With r2SCAN meta-GGA, we obtain for interstitial O (O_i) in wurtzite gallium(III) nitride (net spin 1 μB at charge -1 and 0 μB at charge -2, in a metastable form at charge -1) (remark: one charge is never the lowest (negative U); such barriers missed their lab check, and real ones can be far lower) an electron capture barrier Eb (classical, CCD, initial charge state q = -1) of 0.01 eV, a ΔEb for e⁻ capture (Marcus), initial charge state -1 of 0.03 eV and a Marcus activation energy for hole capture by the defect in charge state -2 of 0.12 eV.
Calculations on vanadium (V, which isn't a vacancy) on Hf's site in monoclinic HfO2 in P21/c (net spin 0 μB at charge +1 and 1 μB at charge 0) with HSE06 hybrid DFT (remark: the host also self-traps holes; such barriers missed their lab check, and real ones can be far lower) yield a classical hole trapping barrier from configuration-coordinate potential energy curves, defect charge 0 before capture of 0.13 eV and a Marcus activation energy for hole capture by the defect in charge state 0 of 0.05 eV.
Calculations on Cu on In's site in bixbyite In2O3 in Ia-3 (on the In site with 6 O neighbours at a mean 2.19 Å, net spin 2 μB at charge 0 and 1 μB at charge -1, in a metastable form at charge 0) with HSE06 hybrid DFT (remark: the host also self-traps holes; such barriers missed their lab check, and real ones can be far lower) yield a classical hole trapping barrier from configuration-coordinate potential energy curves, defect charge -1 before capture of 0.12 eV and a Marcus activation energy for hole capture by the defect in charge state -1 of 0.06 eV.
With HSE06 hybrid DFT, we obtain for the F-H pair (F_i–H_i) in quartz (silicon dioxide) in P3221, No. 154 (net spin 1 μB at charge +1 and 0 μB at charge 0, in a metastable form at charge +1) (remark: one charge would lose its carrier to a band; from an extrapolated curve; such barriers missed their lab check, and real ones can be far lower) a classical hole trapping barrier from configuration-coordinate potential energy curves, defect charge 0 before capture of 0.31 eV and a Marcus activation energy for hole capture by the defect in charge state 0 of 0.33 eV.